DFT results

| Crystal | Space group | Theory | Result |
|---|---|---|---|
| orthorhombic W$_{2}$TaHfSi$_{2}$ | Fmm2 | PET-MAD-S 1.6 (machine-learned potential) | polycrystalline shear modulus in the Voigt-Reuss-Hill approximation 117.3 GPa; Hill Young's modulus E$_{H}$ 295.6 GPa; isotropic Poisson ratio (VRH) 0.260 |
| tetragonal W$_{4}$Nb$_{5}$ | I4/mmm | SevenNet-l3i5 (machine-learned potential) | polycrystalline shear modulus in the Voigt-Reuss-Hill approximation 44.72 GPa; Hill Young's modulus E$_{H}$ 125.2 GPa; elastic stiffness c11 269.5 GPa; elastic stiffness c12 171.0 GPa; elastic stiffness c13 180.4 GPa; elastic stiffness c33 282.6 GPa |
| cubic AlLiKCsH$_{6}$ | F$\bar{4}$3m | SevenNet-0+D3(BJ) (machine-learned potential) | polycrystalline shear modulus in the Voigt-Reuss-Hill approximation 15.35 GPa; Hill Young's modulus E$_{H}$ 37.09 GPa; highest phonon frequency at q = 0 for the cell used in the calculation 1555 cm⁻¹; isotropic Poisson ratio (VRH) 0.208; longitudinal sound speed in the polycrystalline material 3.859 km/s; aggregate shear-wave velocity V$_{S}$ 2.344 km/s |
| Zr3S | I-4 | PET-OMat-S (machine-learned potential) | polycrystalline shear modulus in the Voigt-Reuss-Hill approximation 53.40 GPa; Hill Young's modulus E$_{H}$ 138.7 GPa; elastic stiffness c11 183.1 GPa; elastic stiffness c12 83.49 GPa; elastic stiffness c13 76.38 GPa; elastic stiffness c33 191.8 GPa |